First-principles data

Formula; System; Functional; Remark; Result
TiN(100) (clean surface); "reaction C4H7O2* + H2 → nPrCOOH + H* at a full inhibitor layer of butanoic acid (bound by nPrCOOH → C4H7O2* + ½ H2; 5.6 per nm²), surface cell area 1.78 nm²"; r²SCAN+rVV10; "this method missed its lab check on layers' densities and losses; other bonds change too"; "activation barrier (from the adsorbed state) 2.55 eV; transition-state energy (relative to the separated reactants) 2.51 eV; reaction energy (from the separated reactants to the adsorbed products) 1.33 eV; reaction energy (from the separated reactants to the separated products) 2.84 eV; desorption energy of the gaseous product 1.52 eV"
clean Cu(111); "reaction Al(iBu)3 → C12H26Al* + H* (by C-H scission; Al(iBu)3 = triisobutylaluminium) at a full inhibitor layer of aniline (bound by aniline → C6H6N* + ½ H2; 5.4 per nm²), in-plane cell area 1.48 nm², pressure of the gas 10 Pa"; transition-state theory on optB88-vdW//r²SCAN+rVV10; "not checked against measurements; a surface atom is drawn up, over an unknown barrier; an unconfirmed saddle; other bonds change too; with estimated vibrations"; log10 of the reverse rate constant in s⁻¹ (250 °C) 6.1
clean W(110); "reaction HfCl4 → HfCl3* + Cl* at a full inhibitor layer of C6H6 (bound by C6H6 → C6H5* + ½ H2; 2.7 per nm²), in-plane cell area 1.48 nm², pressure of the gas 10 Pa"; transition-state theory on rev-vdW-DF2//r²SCAN+rVV10; "not checked against measurements; from a constrained structure, not a true saddle; the top may be a constrained point on the way into the layer; with estimated vibrations"; log10 of the forward rate per site in s⁻¹, ignoring the reverse reaction (250 °C) 1.0
amorphous HfO2 with no terminating surface groups; "reaction C4H9S* → C4H8 + S* + H* at a full inhibitor layer of butanethiol (bound by BuSH → C4H9S* + H*; 0.8 per nm²), surface cell area 1.19 nm²"; transition-state theory on HSE06-D3(BJ)//r²SCAN+rVV10; "r2SCAN+rVV10 missed its lab check on layers' densities and losses; one patch of a glass that a learned potential made"; "log10 of the net rate per site in s⁻¹, ignoring competing reactions (150 °C) -16.7; log10 of the net rate per site in s⁻¹, ignoring competing reactions (250 °C) -10.9; log10 of the net rate per site in s⁻¹, ignoring competing reactions (350 °C) -7.0; log10 of the net rate per site in s⁻¹, ignoring competing reactions (450 °C) -4.2"
clean Mo(110); "reaction [C4H9S]* + ZnEt2 → Et* + [C4H9S]ZnEt* (ZnEt2 = diethylzinc) at a full inhibitor layer of butanethiol (bound by BuSH → C4H9S* + ½ H2; 5.9 per nm²), less one molecule per cell,, surface cell area 1.54 nm²"; rev-vdW-DF2//r²SCAN+rVV10; not checked against measurements; reaction energy (from the separated reactants to the adsorbed products) -0.24 eV
(2×2) oxygen-covered Ru(0001) surface (¼ ML in threefold hcp sites); reaction HfCp(NMe2)3 → Hf(NMe2)3* + C5H5* (HfCp(NMe2)3 = (cyclopentadienyl)tris(dimethylamido)hafnium), in-plane cell area 1.01 nm², pressure of the gas 10 Pa; transition-state theory on rev-vdW-DF2//r²SCAN+rVV10; "this method missed its lab check on sticking probabilities; crowded by its periodic images; from a constrained structure, not a true saddle; the adsorbed molecule has a nearly broken bond; with estimated vibrations"; log10 of the rate constant of the reaction from the adsorbed state in s⁻¹ (250 °C) 6.6
methylated amorphous SiO2 with 2.8 × 10¹⁴ Si-CH3/cm² and 1.4 × 10¹⁴ OH/cm² (SiOCH model); "tricarbonyl(trimethylenemethane)ruthenium adsorbed on a full inhibitor layer of 1,3-diisopropylimidazol-2-ylidene (bound by IiPr + H* → C9H17N2*; 0.7 per nm²), surface cell area 1.45 nm²"; transition-state theory on optB88-vdW//r²SCAN+rVV10; "not checked against measurements; one patch of a glass that a learned potential made; the slab may have a lower form; with estimated vibrations"; "log10 of the rate constant of molecular desorption in s⁻¹ (150 °C) 9.8; log10 of the rate constant of molecular desorption in s⁻¹ (250 °C) 11.3; log10 of the rate constant of molecular desorption in s⁻¹ (350 °C) 12.3"
amorphous Al2O3 with 7.2 OH per nm²; "bis(acetylacetonato)dioxomolybdenum adsorbed on a full inhibitor layer of acetic acid (bound by AcOH + OH* → C2H3O2* + H2O; 5.4 per nm²), 1.11 nm² cell, gas at 10 Pa"; transition-state theory on optB88-vdW//r²SCAN+rVV10; "not checked against measurements; crowded by its periodic images; one patch of a glass that a learned potential made; the reference layer relaxed to a lower form; the slab has a lower form; with estimated vibrations"; log10 of the equilibrium fractional coverage by the intact molecule, ignoring reactions (250 °C) -4.0
β-Si3N4(0001) with 6.0 OH and 6.0 NH per nm², carrying the product of O-H* + RuCpEt(CO)2 → O-Ru(C5H5)(CO)2* + C2H6; reaction Ru(C5H5)(CO)2* + H2 → RuH(CO)2* + CpH, surface cell area 1.50 nm²; ωB97M-V//r²SCAN+rVV10; "not checked against measurements; a lower path may exist; the slab has a lower form"; "activation barrier (from the adsorbed state) 2.30 eV; transition-state energy (relative to the separated reactants) 2.20 eV"
wurtzite CoO(0001) with 5.7 bridging OH per nm² (a model of cobalt's native oxide); reaction Hf(NO3)4 → Hf(NO3)3* + NO3*, 1.40 nm² cell; HSE06-D3(BJ)//r²SCAN+rVV10; not checked against measurements; reaction energy (from the separated reactants to the adsorbed products) -3.17 eV